{"formula": "layered lithium niobite", "case": "Ti_{Nb}, x_Ti = 25%", "xc": "r2SCAN meta-GGA", "net spin magnetic moment per cell [Bohr magnetons]": 1, "largest single-site spin moment (m_max) [Bohr magnetons]": 0.791}
{"formula": "O₃Pb₂Zn", "sg": "P4mm, #99", "case": "Ag_{Zn} (site 1 of 2), 1/4 substitution", "xc": "r2SCAN meta-GGA", "remark": "doubtful", "net spin magnetic moment per cell [Bohr magnetons]": 0.375, "largest single-site spin moment (m_max) [Bohr magnetons]": 0.153}
{"formula": "carborundum (SiC)", "sg": "P3m1, #156", "case": "P_{C} (site 1 of 5), 1/20 substitution", "xc": "PW91", "remark": "doubtful", "net spin magnetic moment per cell [Bohr magnetons]": 0.123, "largest single-site spin moment (m_max) [Bohr magnetons]": 0.013}
{"formula": "CdO₆SnTi₂", "sg": "R3, #146", "case": "vanadium-on-tin substitution, 1/4 substitution", "xc": "GGA-PBEsol", "net spin magnetic moment per cell [Bohr magnetons]": 3.001}
{"formula": "matlockite-type BaFI", "sg": "P4/nmm", "case": "Te substituting for I, 1 in 8", "xc": "GGA-PBE", "net spin magnetic moment per cell [Bohr magnetons]": 1, "largest single-site spin moment (m_max) [Bohr magnetons]": 0.619}
{"formula": "alpha-titanous chloride", "sg": "R3̄, #148", "case": "Cd_{Ti}, x_Cd = 12.5%", "xc": "GGA-PBEsol", "net spin magnetic moment per cell [Bohr magnetons]": 5.994, "largest single-site spin moment (m_max) [Bohr magnetons]": 0.886}
{"formula": "β-Y2Si2O7", "sg": "C2/m", "case": "neutral Si vacancy, 33-atom cell", "xc": "GGA-PBEsol", "net spin magnetic moment per cell [Bohr magnetons]": 2, "largest single-site spin moment (m_max) [Bohr magnetons]": 0.789}
{"formula": "zinc monoselenide (ZnSe)", "case": "Ga_{Zn}, 1/16 substitution", "xc": "GGA-PBEsol", "remark": "doubtful", "net spin magnetic moment per cell [Bohr magnetons]": 0.923}
{"formula": "SiSn₅", "sg": "P3̄m1, #164", "case": "Cuᵢ×, 36 atoms/cell", "xc": "HSE06 hybrid DFT", "remark": "doubtful", "net spin magnetic moment per cell [Bohr magnetons]": 1}
{"formula": "CdIn2O4", "sg": "Imma", "case": "neutral Cd vacancy, 28-atom cell", "xc": "GGA-PBEsol", "net spin magnetic moment per cell [Bohr magnetons]": 2.001, "largest single-site spin moment (m_max) [Bohr magnetons]": 0.203}
{"formula": "AgCuO", "sg": "Cmme", "case": "Ni substituting for Ag, 1 in 8", "xc": "GGA-PBE", "net spin magnetic moment per cell [Bohr magnetons]": 0.999, "largest single-site spin moment (m_max) [Bohr magnetons]": 0.730}
{"formula": "Cd₅SSe₅Zn", "sg": "P3m1, #156", "case": "Zn_{Se}× (site 2 of 5), 36 atoms/cell", "xc": "GGA-PBE", "remark": "doubtful: the moment doesn't fit the electron count, so bands are partly filled on this k-mesh", "net spin magnetic moment per cell [Bohr magnetons]": 1.751, "largest single-site spin moment (m_max) [Bohr magnetons]": 0.152}
{"formula": "GeO₈SiZr₂", "sg": "P4̄m2, #115", "case": "Sb_{Zr}, 1/4 substitution", "xc": "DFT-LDA", "net spin magnetic moment per cell [Bohr magnetons]": 1, "largest single-site spin moment (m_max) [Bohr magnetons]": 0.425}
{"formula": "MoS₅Se₃W₃", "sg": "Pm, #6", "case": "Mo_{Se}× (next to 1 Mo and 2 W), 24 atoms/cell", "xc": "rev-vdW-DF2", "net spin magnetic moment per cell [Bohr magnetons]": 2.002, "largest single-site spin moment (m_max) [Bohr magnetons]": 1.575}
{"formula": "Al₅GaN₆", "sg": "P31m, #157", "case": "Cd_{Al} (site 2 of 2), x_Cd = 6.67%", "xc": "PBE+D3", "remark": "doubtful", "net spin magnetic moment per cell [Bohr magnetons]": 0.997}
{"formula": "AsIMg₂", "sg": "P3m1, #156", "case": "v_{Mg}× (4-fold site), -0.75% biaxial strain in the (0001) plane of the ordered structure, 36-atom supercell", "xc": "DFT-LDA", "remark": "doubtful: the moment doesn't fit the electron count, so bands are partly filled on this k-mesh", "net spin magnetic moment per cell [Bohr magnetons]": 1.018, "largest single-site spin moment (m_max) [Bohr magnetons]": 0.297}